Cr2FeGaN (space group P4/mmm), +1.2% biaxial strain in the (001) plane | PBEsol+SOC | DOS within ~0.2 eV of E$_{F}$ 0.851 states/eV per atom | max. atomic spin moment m$_{s}$ 1.315 μB | largest absolute orbital contribution to an atom's magnetic moment 0.061 μB
Cr$_{5}$Se$_{4}$ (space group I4/m, no. 87) | PBEsol | DOS within ~0.2 eV of E$_{F}$ 0.989 states/eV per atom